Calculated properties

Task: estimate the r2SCAN meta-GGA result for ilmenite-type ZnTiO3 (R-3).
Answer: calculated band gap 3.5 eV
In the lab, ZnTiO3 (R-3) shows a band gap of 3.06 eV.

Q: What does DFT (PBEsol) give for CsAlS2 (C2/c, monoclinic)?
A: The conduction-band effective mass is 0.32 m_e.

Q: What does DFT (PBEsol) give for SiSn (R-3m) (+1% uniaxial strain along [0001], other dimensions held)?
A: The DOS near EF (about ±0.2 eV) is 0.263 states/eV per atom, the average Fermi velocity is 4.856 10⁵ m/s, the E_strained − E_unstrained is 0.823 meV atom⁻¹ and the uniaxial normal stress (compression negative) is 1.137 GPa.

Q: What does HSE06 hybrid DFT give for Au2CdSnSe4 (I-42m, tetragonal)?
A: The calculated band gap is 0.0 eV.

Q: What does HISS give for triclinic CaGe2O5 ((100)-plane biaxial strain: -1%)?
A: The calculated minimum direct energy gap is 6.170 eV, the E_strained − E_unstrained is 2.290 meV atom⁻¹ and the mean biaxial stress (tension positive) is -3.293 GPa.

Q: What does r²SCAN+rVV10 give for LaNiAl4Ge2 (R-3m, rhombohedral) ((0001)-plane biaxial strain: -1%)?
A: The cell volume per atom is 19 Å³/atom.

Q: What does r²SCAN+D4 give for Ba2SeS2 (Cmc2_1, orthorhombic)?
A: The calculated band gap is 2.1 eV.

Task: estimate the r2SCAN meta-GGA result for In3AlPAs3 (Pmm2) (at 2 GPa).
Answer: cell volume per atom 26 Å³/atom

Task: estimate the HISS result for L12 VRh3 (+2.4% [001] uniaxial strain, lateral dimensions fixed).
Answer: softest optical mode frequency at q = 0 (negative if unstable) 104.2 cm^-1

Q: What does G0W0+BSE give for Ag2MgHgF6 (R3, rhombohedral) (keeping the Na2MgHgF6 lattice)?
A: The exciton binding energy (lowest direct state) is 0.939 eV and the 589 nm refractive index with excitonic contributions included is 1.709.

Q: What does DFT (PBEsol) give for Li2ZrO3 (C2/c, monoclinic)?
A: The cell volume per atom is 12 Å³/atom.

Task: estimate the BEEF-vdW result for CsLiGeF6 (P312, trigonal) ((0001)-plane biaxial strain: +1.5%).
Answer: E_strained − E_unstrained 0.726 meV atom⁻¹ and mean biaxial stress (tension positive) 0.720 GPa

Q: What does PET-OMat-S (machine-learned potential) give for chalcopyrite CuAlSe2 (I-42d, tetragonal) (+2.25% [110] uniaxial strain, lateral dimensions fixed)?
A: The softest optical mode frequency at q = 0 (negative if unstable) is 55.33 cm^-1.

Q: What does DFT (PBEsol) give for ZnNbF6 (P312, trigonal) ((0001)-plane biaxial strain: +2.4%)?
A: The softest optical mode frequency at q = 0 (negative if unstable) is 109.8 cm^-1.

Task: estimate the DFT (PBEsol) result for AgSnSb (F-43m) (+2.25% uniaxial strain along [001]).
Answer: E_strained − E_unstrained 1.554 meV atom⁻¹ and uniaxial normal stress (compression negative) 1.109 GPa

Q: What does DFT (PBEsol) give for Hf2ZrN (Cmmm, orthorhombic) (ε_[010] = -1.2%, uniaxial)?
A: The DOS near EF (about ±0.2 eV) is 0.434 states/eV per atom, the average Fermi velocity is 4.040 10⁵ m/s, the E_strained − E_unstrained is 1.585 meV atom⁻¹ and the uniaxial normal stress (compression negative) is -2.533 GPa.

Q: What does WC give for Mg2SiGeO6 (C2/m, monoclinic)?
A: The cell volume per atom is 9 Å³/atom.

Q: What does r²SCAN+D4+SOC give for InGaSeTe (P3m1) (-0.5% biaxial strain in the (0001) plane)?
A: The E_strained − E_unstrained is 0.401 meV atom⁻¹ and the mean biaxial stress (tension positive) is -0.435 GPa.

Q: What does r2SCAN meta-GGA give for Sr4Zn2SbAsBi2 (Cm)?
A: The cell volume per atom is 32 Å³/atom.

Q: What does WC give for zinc-blende BeTe?
A: The calculated band gap is 2.9 eV.
In experiments on it, the band gap is 2.8 eV (zinc blende, 300 K, indirect, optical reflection).

Task: estimate the HSE06@PBE result for NaNCO (R3m) (at 2.5 GPa).
Answer: calculated minimum direct energy gap 6.237 eV

Q: What does rSCAN give for HfTiMoPt (P4mm, tetragonal)?
A: The DOS near EF (about ±0.2 eV) is 0.674 states/eV per atom and the average Fermi velocity is 3.743 10⁵ m/s.

Task: estimate the r2SCAN meta-GGA result for TaV2W3 (Amm2, orthorhombic).
Answer: calculated band gap 0.0 eV

Task: estimate the HISS result for TaMo5 (Cmmm, orthorhombic).
Answer: DOS near EF (about ±0.2 eV) 0.364 states/eV per atom